r²SCAN run on eta-AuSn4 (space group #68), (0 1 0) surface plane, 17.6 Å film finished: surface energy = 0.46 J/m²